Calculated properties

c-indium oxide, W-for-In substitution (W$_{\mathrm{In}}$), C2-symmetric In site, charge +3 | DFT-PBEsol | distance between W and its 4 nearest O neighbours 1.88 angstrom | spring constant along the W–O axis for each of the 4 nearest O atoms 15.6 eV/Å² | tungsten–oxygen separation for the 5th to 6th closest neighbouring oxygen atoms 2.11 angstrom | radial spring constant between tungsten and the 5th to 6th closest oxygen atoms 2.3 eV/Å²